Simulation summary

| formula | space group | system | method | remark | net spin moment of the cell [μB] | largest spin moment on one atom [μB] |
|---|---|---|---|---|---|---|
| Mg2Cd4ZnHgTe8 | Imm2 | neutral Cd vacancy, 32-atom cell | DFT-PBE | doubtful: the moment doesn't fit the electron count, so bands are partly filled on this k-mesh | 0.520 | 0.061 |